Simulation summary

HSE06 hybrid DFT predicts that AgLiO4S(100) (I-4) (10.1 Å film) has a surface energy σ of 0.28 J/m2.
r2SCAN+rVV10+SOC predicts that the (101) surface of CaNi4Sn2 (I4/mcm) (13.6 Å film) (remark: doubtful: it includes the strain energy of another functional's geometry) has a surface energy σ of 1.59 J/m2.
PBEsol+D3(BJ) predicts that CLiNS(010) (Pnma) (3.6 Å film) (remark: doubtful: it includes the strain energy of another functional's geometry) has a surface energy σ of 0.33 J/m2.
HSE06 hybrid DFT predicts that LaRhSi2(001) (Cmcm) (8.4 Å film) (remark: doubtful: it includes the strain energy of another functional's geometry) has a surface energy σ of 1.33 J/m2.
DFT (PBEsol) gives the (11-20) surface of Sr2Au2PAs (P-6m2) (6.6 Å film) a surface energy σ of 0.92 J/m2.
r2SCAN meta-GGA predicts that the (100) surface of GdAu2Si2 (I4/mmm) (6.3 Å film) has a surface energy σ of 1.24 J/m2.
PET-OMat-S (machine-learned potential) gives the (100) surface of VMoRu (P4/nmm) (7.5 Å film) a surface energy σ of 2.84 J/m2.
DFT-LDA gives AgY3Zn2(101) (P4/mmm) (10.1 Å film) (remark: doubtful: it includes the strain energy of another functional's geometry) a surface energy σ of 1.64 J/m2.
DFT (PBEsol) gives B2V2Zr(100) (I4/mmm) (8.5 Å film) a surface energy σ of 3.35 J/m2.
r2SCAN+rVV10 gives CoNb2Si2(010) (C2/m) (7.3 Å film) a surface energy σ of 3.14 J/m2.
HISS predicts that the (11-20) surface of Ni2CuAl4 (R-3m) (10.1 Å film) (remark: doubtful: it includes the strain energy of another functional's geometry) has a surface energy σ of 1.63 J/m2.
MACE-MPA-0 (machine-learned potential) predicts that the (001) surface of Nb3WMo8 (Immm) (9.5 Å film) has a surface energy σ of 3.49 J/m2.
r2SCAN+SOC predicts that the (110) surface of RbCdGeAs2 (P-1) (12.5 Å film) (remark: doubtful: it includes the strain energy of another functional's geometry) has a surface energy σ of 0.31 J/m2.
HSE03 predicts that FeTi2V(110) (P4/mmm) (8.3 Å film) (remark: doubtful: it includes the strain energy of another functional's geometry) has a surface energy σ of 2.44 J/m2.
r2SCAN meta-GGA predicts that the (10-10) surface of ScPd2Sn (P63/mmc) (3.9 Å film) has a surface energy σ of 1.63 J/m2.
DFT-LDA predicts that the (010) surface of TiCoAs (Pnma) (5.5 Å film) (remark: doubtful: it includes the strain energy of another functional's geometry) has a surface energy σ of 2.63 J/m2.
DFT (PBEsol) predicts that Be2MgP2(11-20) (P-3m1) (12.7 Å film) has a surface energy σ of 1.00 J/m2.
r2SCAN+rVV10 predicts that Co2FeRh(100) (I-4m2) (7.2 Å film) (remark: doubtful: it includes the strain energy of another functional's geometry) has a surface energy σ of 2.66 J/m2.
DFT (PBEsol) gives CdMg5S6(010) (C2/m) (5.5 Å film) a surface energy σ of 1.13 J/m2.
MACE-MPA-0 (machine-learned potential) predicts that GaInTe3(100) (C2) (12.8 Å film) has a surface energy σ of 0.25 J/m2.
r2SCAN+rVV10 gives MnMoNbTa(110) (P4mm) (11.0 Å film) (remark: doubtful: the cells may be in different spin or electronic states, so their differences needn't come from the stated change) a surface energy σ of 3.15 J/m2.
HISS+SOC predicts that Ca2LaO6Sb(001) (P2_1/c) (16.5 Å film) (remark: doubtful: it includes the strain energy of another functional's geometry) has a surface energy σ of 1.38 J/m2.
HSE06 hybrid DFT gives Al2Pt5Y(100) (I4/mmm) (6.1 Å film) (remark: doubtful: it includes the strain energy of another functional's geometry) a surface energy σ of 1.81 J/m2.
DFT (PBEsol) predicts that Pb5S4Se2Sn(10-10) (P-3m1) (10.9 Å film) has a surface energy σ of 0.42 J/m2.